DFT results

compound  symmetry  system  theory  ionization potential [eV]
Na2MgZrS4  P2/m  (111) surface  r2SCAN  5.6
rhombohedral BaMg4SnBi2  R-3m, No. 166  (10-14) face  r2SCAN  3.6
tetragonal LiTlS  P4/nmm, No. 129  (001) face  PBEsol  4.2
triclinic HgTi2O5  P-1, No. 2  (01-1) face  r2SCAN  7.2
Cs2MgGeTe4  Fddd  (001) surface  r2SCAN+rVV10  4.6
hexagonal Mg2InSbTe2  P6_3mc, No. 186  (11-20) face  r2SCAN+rVV10  5.4
cubic GdY3O6  Ia-3, No. 206  (111) face  r2SCAN  5.5
CdZnAsP  P212121  (100) surface  r2SCAN  5.2
monoclinic PbAs2Te4  C2/m, No. 12  (001) face  r2SCAN+rVV10  4.8
orthorhombic Sr2ZnAs2  Ibam, No. 72  (010) face  r2SCAN+rVV10  3.2
Mg3As2I12  P2/m  (001) surface  r2SCAN  6.4
tetragonal Cu2HgTiSe4  I-42m, No. 121  (001) face  r2SCAN  5.6
triclinic Cs2TlSb7  P-1, No. 2  (1-10) face  r2SCAN+rVV10  3.8
TlAlO3  Pnma  (121) surface  r2SCAN  6.7
hexagonal yttrium monoarsenide (YAs)  P-6m2, No. 187  (11-22) face  r2SCAN  4.2
orthorhombic Ti2Sn3O10  Pca2_1, No. 29  (150) face  r2SCAN  7.1
monoclinic Ga2Al2Sb3As  C2, No. 5  (101) face  r2SCAN  5.0
orthorhombic Ra2GeO4  Pnma, No. 62  (001) face  r2SCAN  4.0
monoclinic Th10Sn3O26  P2/c, No. 13  (010) face  r2SCAN  7.0
tetragonal AlTiSbO6  P4_2nm, No. 102  (110) face  r2SCAN+U  7.8
orthorhombic HgGa2GeP4  Pmn2_1, No. 31  (110) face  r2SCAN  5.4
chalcopyrite cadmium germanium diphosphide  -  (110) face  r2SCAN  5.6
cubic TiRuTe  F-43m, No. 216  (110) face  r2SCAN+rVV10  4.2
Hf2ZrN4  Cmcm  (001) surface  r2SCAN  5.5
cubic La2BeSiO6  Fm-3m, No. 225  (210) face  r2SCAN  5.4
CuTaO3  C2/m  (110) surface  r2SCAN+U  5.5
orthorhombic ZnGa2GeN4  Pmn2_1, No. 31  (110) face  r2SCAN  5.9
rhombohedral Mg4SnW2O12  R-3, No. 148  (0001) face  r2SCAN  8.2
rhombohedral Bi2SeS2  R-3m, No. 166  (0001) face  r2SCAN+rVV10  6.4
tetragonal Cs5Ta2Nb3O10F10  I4/m, No. 87  (001) face  r2SCAN  5.0
trigonal KAl2GeAs  P-3m1, No. 164  (01-12) face  r2SCAN+rVV10  3.4
monoclinic La3CuO6  P2/m, No. 10  (110) face  r2SCAN+U  5.4